Calculated properties

Crystal	System	Method	Remark	Total electron-impact ionization cross section at 70 eV [Å²]	Total electron-impact ionization cross section at 100 eV [Å²]	Total electron-impact ionization cross section at 200 eV [Å²]	Total electron-impact ionization cross section at 500 eV [Å²]	Total electron-impact ionization cross section at 1000 eV [Å²]
gaseous AlBr	name: aluminium monobromide	binary-encounter-Bethe (BEB) theory on G0W0 levels//ωB97X-D3(BJ)	not checked against measurements	8.04	7.25	5.18	2.80	1.64